crystal & functional & remark & result \\
\hline
amorphous (HfO2)0.528(Al2O3)0.138(La2O3)0.119(ZrO2)0.214 & r2SCAN & a learned potential made the glass & static dielectric constant 19.7 \\
amorphous B0.49Mg0.27Si0.24O1.08N0.27 & r²SCAN+rVV10 & a learned potential made the glass & average bond length 1.689 Å; formation energy per atom -2.37 eV per atom \\
amorphous Ti50La26Si24 oxide & r²SCAN with HSE06's shift & a learned potential made the glass & calculated Tauc gap 4.31 eV; refractive index at 633 nm 2.057 \\
amorphous Al60Si26B14 oxynitride with 25% N & r2SCAN & a learned potential made the glass & static dielectric constant 7.93 \\
amorphous Si45N55 (at.%, density 3.076 g/cm³) & r²SCAN with HSE06's shift & a learned potential made the glass; this method failed a lab check: refractive index & refractive index at 633 nm 2.217 \\
amorphous (SiO2)0.667(Al2O3)0.207(B2O3)0.127 & r²SCAN with HSE06's shift & a learned potential made the glass & calculated Tauc gap 6.88 eV; refractive index at 633 nm 1.511 \\
amorphous (ZrO2)0.57(SiO2)0.394(Al2O3)0.036 & r2SCAN & a learned potential made the glass & static dielectric constant 12.4 \\
amorphous Zn56Sn30In7Si7 oxide & r2SCAN & a learned potential made the glass & static dielectric constant 13.9 \\
amorphous Ge14As25Te12.8Se48.2 & r²SCAN+D3 & a learned potential made the glass & formation energy per atom -0.0628 eV per atom \\
amorphous (Al2O3)0.496(HfO2)0.425(Y2O3)0.079 & r²SCAN with HSE06's shift & a learned potential made the glass & calculated Tauc gap 5.83 eV; refractive index at 633 nm 1.834 \\
amorphous (In2O3)0.7(Ga2O3)0.3 & r²SCAN with HSE06's shift & a learned potential made the glass & refractive index at 633 nm 2.076 \\
amorphous Si15As7Se78 & r²SCAN+rVV10 & a learned potential made the glass & mass density (ρ) 3.806 g/cm3; E-modulus 11.6 GPa; average coordination number 2.37; average bond length 2.335 Å; formation energy per atom -0.158 eV per atom \\
amorphous Ge35Te15S50 & r2SCAN & a learned potential made the glass & static dielectric constant 9.58 \\
amorphous Si0.67Zr0.17Al0.09Ca0.07O1.191N0.463 & r2SCAN & a learned potential made the glass & static dielectric constant 8.93 \\
amorphous (Ta2O5)0.755(Y2O3)0.132(ZrO2)0.113 & r²SCAN+rVV10 & a learned potential made the glass & mass density (ρ) 7.144 g/cm3; E-modulus 89.4 GPa; average cation coordination number 5.89; average bond length 2.032 Å; formation energy per atom -3.17 eV per atom \\
amorphous Si15B46N5H34 (at.%, density 1.673 g/cm³) & r²SCAN with HSE06's shift & a learned potential made the glass; this method failed a lab check: refractive index & refractive index at 633 nm 2.625 \\
amorphous (HfO2)0.59(Ta2O5)0.139(MgO)0.205(Al2O3)0.066 & r²SCAN+rVV10 & a learned potential made the glass & mass density (ρ) 7.802 g/cm3; E-modulus 131 GPa; average cation coordination number 5.80; average bond length 2.037 Å; formation energy per atom -3.40 eV per atom \\
amorphous (ZnO)0.54(SnO2)0.46 & r2SCAN & a learned potential made the glass & static dielectric constant 14.3 \\
amorphous Al54Y36Sr10 oxynitride with 20% N & r2SCAN & a learned potential made the glass & static dielectric constant 12.9 \\
amorphous In54Hf27Al19 oxide & r²SCAN with HSE06's shift & a learned potential made the glass & refractive index at 633 nm 2.020 \\
amorphous Ge10As32S58 & r2SCAN & a learned potential made the glass & static dielectric constant 7.84 \\
amorphous Ge44Si23Se33 & r²SCAN with HSE06's shift & a learned potential made the glass & refractive index at 1550 nm 3.807 \\
amorphous Ge23Sb18Te18Se41 & r²SCAN with HSE06's shift & a learned potential made the glass; this method failed a lab check: Tauc gap, between like materials & calculated Tauc gap 1.08 eV \\
amorphous Hf0.63Al0.37O0.779N0.691 & r²SCAN+rVV10 & a learned potential made the glass & mass density (ρ) 7.982 g/cm3; E-modulus 164 GPa; average cation coordination number 5.26; average bond length 2.049 Å; formation energy per atom -2.57 eV per atom \\